Compound & Symmetry & Case & Functional & Remark & Result \\
\hline
Zn4S2SeTe & P3m1 & neutral Se-on-S antisite (site 2 of 4), 48-atom cell, from the pure elements & SevenNet-l3i5 (machine-learned potential) & - & formation energy 0.11 eV \\
Zr2TiS3Se3 & - & Ta-for-Zr substitution (Ta_Zr) (next to 3 S and 3 Se) in a sheet, 1 in every 6 substituted & PBEsol & - & ΔE_sub 1.47 eV \\
AlB2-type hafnium diboride & - & Cr-for-Hf substitution (Cr_Hf), 1 in every 8 substituted & LDA & doubtful & ΔE_sub 3.18 eV \\
Co8Si3Ge & Pm & - & PBEsol & - & ρ 8.314 g/cc; mean nearest-neighbour (NN) spacing 2.294 Å; a-axis length 4.846 Å; b lattice parameter 3.690 Å; c 7.018 Å; conventional unit cell angle β 90.14 ° \\
YLuInSc3Pd6 & Imm2 & - & PBEsol & - & polycrystalline P-wave velocity 4.388 km/s; speed of sound (shear waves, polycrystal) 2.068 km/s; Debye temperature from elastic constants 263.2 K \\
MoO2 (molybdenum(IV) oxide) & - & (111) surface slab, about 8 Å thick, with sulfur in place of the outermost oxygen & PBEsol+DMFT & - & largest long-lived d-shell local moment in the paramagnetic state 1.841 μ_B; maximum short-time (τ = 0) d-shell moment 2.166 μ_B \\
Y2PdAuAl4 (010) & Amm2 & 8.7 Å slab & PBEsol & - & mean density of states in a window of roughly ±0.2 eV centred on EF 0.530 states/eV per atom \\
Sr2YSbO6 & P21/c & (010) surface, 8.8 Å film & PBEsol & - & IP 5.75 eV \\
Ir3Pt (11-20) & R-3m & 8.2 Å slab & TM & - & mean density of states in a window of roughly ±0.2 eV centred on EF 1.254 states/eV per atom \\
BaCa3Ge2 (110) & Pmc21 & 13.0 Å slab & HSE06 & - & IP 2.56 eV \\
Zr2GaN & R3m & (11-20) surface, 6.4 Å film & SevenNet-l3i5 (machine-learned potential) & doubtful & γ_surf 1.17 J/m2 \\
Ti4MoIr3 & Fmmm & - & PBEsol & - & mean density of states in a window of roughly ±0.4 eV centred on EF 0.604 states/eV per atom \\
MgCd5S6 & R3 & - & SOGGA & - & calculated widest band gap in the vicinity of the Fermi level 1.460 eV; calculated energy gap between occupied and unoccupied states 1.460 eV \\
MnRhAs & P63mc & (11-20) surface, 4.0 Å film & r2SCAN & doubtful: it includes the strain energy of another functional's geometry & γ_surf 1.20 J/m2 \\
WRh3 (10-10) & P63/mmc & 4.7 Å slab & r²SCAN+SOC & doubtful: it includes the strain energy of another functional's geometry & γ_surf 2.58 J/m2 \\
Mg3Pt3Al2 & P63/mcm & Sn-for-Al substitution (Sn_Al), 1 in every 8 substituted & HSE06 & - & mean density of states in a window of roughly ±0.4 eV centred on EF 0.301 states/eV per atom \\
HgZn2Se2Te & P3m1 & - & HISS & - & calculated lowest direct bandgap 1.217 eV; directionally averaged hole effective mass (harmonic mean) 0.220 m₀ \\
Sn$_{6}$SiO$_{8}$ & F$\bar{4}$3m & substitutional rhenium impurity at the tin site, 16.7% Re & r2SCAN & - & calculated widest band gap in the vicinity of the Fermi level 0.676 eV; calculated energy gap between occupied and unoccupied states 0.000 eV \\
Pb4CdS5 & I4/m & (001) surface, 8.8 Å film & HSE06 & - & IP 4.97 eV \\
Sn5Si2Ge7 & R3m & neutral H interstitial, 42-atom cell, from the pure elements & PET-OMAD-S (machine-learned potential) & - & formation energy 0.93 eV \\
LiSn3BiTe5 & - & (11-20) surface slab, ~9 Å thick, indexed on the ordered crystal's axes, outermost Sn replaced by Ge & r2SCAN & - & CBM depth below vacuum 4.07 eV \\
InGaAl3P5 & Cm & neutral missing P atom (V_P) (site 4 of 5), periodic cell with 30 atoms & LDA & doubtful & total spin magnetic moment of the cell 0.010 μ_B; maximum site-projected spin moment 0.001 μ_B \\
ZrTiN (010) & C2/m & 7.9 Å slab & HSEsol & - & calculated electronic band gap 0.00 eV \\
ZrCu5Al7 & C2 & neutral missing Al atom (V_Al) (next to 5 Al, 5 Cu and 2 Zr), 26-atom cell, μi = μi(pure element) & r2SCAN & - & formation energy 1.53 eV \\
KTlSe2 & I4/mcm & - & WC & - & E_form -0.65 eV atom⁻¹ \\
Mg2CdZn2Se5 (11-20) & R3m & 8.2 Å slab & r²SCAN+D3(BJ)-ATM & - & CBM depth below vacuum 3.58 eV \\
SrNi2TeO6 & R3 & neutral Cu interstitial defect (Cu_i), periodic cell with 40 atoms & r2SCAN & - & total spin magnetic moment of the cell 1 μ_B; maximum site-projected spin moment 1.616 μ_B \\
beta-zinc molybdenum oxide & - & Mg-for-Zn substitution (Mg_Zn), 1 in every 8 substituted & r2SCAN & - & ΔE_sub -3.03 eV \\
Ta2AuAl & I4/mmm & - & HSE06 & doubtful: it includes the strain energy of another functional's geometry & E_form -0.28 eV atom⁻¹ \\
Au4GaSnSb2 & I4/mmm & neutral missing Ga atom (V_Ga), 32-atom cell, μi = μi(pure element) & r2SCAN & - & formation energy 0.84 eV \\
FrPbF3 & R3c & - & HSE06 & - & calculated widest band gap in the vicinity of the Fermi level 4.358 eV; calculated energy gap between occupied and unoccupied states 4.358 eV \\
Sr3Zn2Sn2 & C2/m & - & HSE06 & - & mean density of states in a window of roughly ±0.4 eV centred on EF 0.357 states/eV per atom \\